Calculated properties

At the HSE06-D3(BJ)//r2SCAN+rVV10 with a ωB97M-V cluster correction level, the reaction O-MoCl4* + H2O2 → O-MoCl3(OOH)* + HCl (co-reactant's ligand exchange; following O-H* + MoCl5 → O-MoCl4* + HCl; the grafted Mo is bonded to one O of the surface) on silanol-terminated SiO2(101) in the α-cristobalite structure, α_OH = 4.9 OH/nm² (single silanols only) (lateral cell area of 1.63 nm²) (remark: r2SCAN+rVV10 missed its lab check on barriers; a lower path may exist; the saddle may be that of another motion) shows a forward reaction barrier from the adsorbed state of 0.97 eV and a TS energy vs. separated reactants of -0.01 eV.
According to rev-vdW-DF2//r2SCAN+rVV10, the etch step (*Ge)Ge(OH)3 + HF(g) → *GeH + GeF(OH)3(g) (HF breaking the last Ge-Ge back bond; once the site has reacted with 2 H2O) on (2×1) Ge(100) with one hydrogen atom chemisorbed on each atom of the surface dimers (1.28 nm² slab model) (remark: r2SCAN+rVV10 missed its lab check on barriers) has a ΔE‡ relative to the adsorbed reactants of 1.81 eV and an E_TS (relative to separated reactants) of 1.25 eV.